DFT results

Formula & Symmetry & System & Functional & Result \\
\hline
Ga$_2$PAs & P3m1 & (0001) plane strained biaxially by +2.4% & DFT-PBEsol & lattice constant a 4.003 Å; lattice constant c 6.391 Å; density 4.594 g/cm³; mean distance to the nearest neighbour 2.405 Å; shortest distance from Ga to its first shell of neighbours 2.370 Å; longest distance from Ga to its first shell of neighbours 2.461 Å \\
Sb$_2$Te$_3$ & - & two-dimensional structure & DFT-PBEsol & lattice constant a 4.224 Å; mean distance to the nearest neighbour 3.005 Å; height between the outermost atoms 7.334 Å; shortest distance from Sb to its first shell of neighbours 2.973 Å; longest distance from Sb to its first shell of neighbours 3.133 Å \\